DFT results

crystal; space group; system; theory; remark; result
arsenopyrite-type FeAsTe; -; -3% strain applied along the [010] axis; PBEsol; -; "strain-induced change in total energy 15.46 meV/atom; uniaxial stress (tension positive) -9.680 GPa"
WNi3Mg2 intermetallic; P4/mmm, #123; -; r²SCAN; -; electronic DOS in a window of about ±0.2 eV centered on the Fermi energy 0.574 states/eV per atom
Mg3SnS2Te2; P3m1; at 6 GPa; vdW-DF3-opt2; -; calculated band gap 0.3 eV
ordered Zr0.5Ti0.25Hf0.25N; P3m1, #156; -; r²SCAN; -; formation enthalpy -1.8 eV/atom
ScIr2NiB; P4/mmm; -; HSEsol; -; electronic DOS in a window of about ±0.2 eV centered on the Fermi energy 0.093 states/eV per atom
Sc2CuIn intermetallic; P4/mmm, #123; -; SG4; -; volume 19 Å³ per atom
strontium lanthanum iron oxide Sr2LaFeO6; Fm-3m, #225; -; HSE06; "not the ground state; without LO-TO splitting"; ω_max(Γ) 753 cm-1
ordered In0.25Ga0.25Al0.5N; C2/m, #12; -; r²SCAN; -; volume 10 Å³ per atom
cesium thallium tin fluoride CsTlSnF6; P312, #149; -; rSCAN; doubtful: it includes the strain energy of another functional's geometry; formation enthalpy -2.7 eV/atom
KLaSi2O6; Fm-3m, #225; -; r²SCAN+D3(BJ); -; calculated band gap 3.9 eV
MgVPb intermetallic; P4/nmm, #129; at 4 GPa; PBEsol; -; volume 19 Å³ per atom
Na2ZnOTe; P4/mmm, #123; -; vdW-DF2; -; formation enthalpy -1.1 eV/atom
BNT; Pmm2, #25; -; SevenNet-l3i5 (machine-learned potential); without LO-TO splitting; ω_max(Γ) 769 cm-1
LiHfNO; P-6m2, #187; -; MACE-MPA-0 (machine-learned potential); without LO-TO splitting; ω_max(Γ) 532 cm-1
L10 AuPd; -; -; PBEsol; -; product of resistivity and electron mean free path along the c direction 8.518 10⁻¹⁶ Ω m²
strontium indium oxide Sr2InO4; I4/mmm, #139; -; r²SCAN; -; "ρ 5.476 g/cm3; avg. NN distance r_NN 2.176 Å; lattice parameter a 4.116 Å; lattice parameter c 12.68 Å; average nearest-neighbor distance at the 6-coordinate In site 2.085 Å"
CoNiGaHg intermetallic; Pmmm, #47; -; optB88-vdW; -; calculated band gap 0.0 eV
ordered Sc0.75In0.25N; Pmmm, #47; -; PBEsol; -; "polycrystalline shear modulus in the Voigt-Reuss-Hill approximation 137.4 GPa; E_VRH 336.7 GPa; Poisson's ratio (Hill) 0.225; polycrystalline longitudinal sound velocity 8.379 km s⁻¹; v_t (polycrystal) 4.989 km s⁻¹"
TiFeNiAl; F-43m; +3% biaxial strain in the (001) plane; mBEEF; -; total magnetic moment per atom 0.2 μB per atom
NiPdIn4 intermetallic; P4/mmm, #123; -; SevenNet-0 (machine-learned potential); without LO-TO splitting; ω_max(Γ) 159 cm-1
Sc3P2Se; Immm, #71; -; HSE06; -; volume 19 Å³ per atom
HgZn3S2Se2; Cmm2; -; r²SCAN-L; -; volume 23 Å³ per atom
TaNb5 intermetallic; Cmmm, #65; -; PBEsol; -; volume 18 Å³ per atom
ordered Hf0.5Ti0.5SnC2; P3m1, #156; (11-20) in-plane biaxial strain of -3%, no out-of-plane cell relaxation; PBEsol; -; lowest optical-branch frequency at the BZ center (negative for an imaginary mode) 49.13 cm-1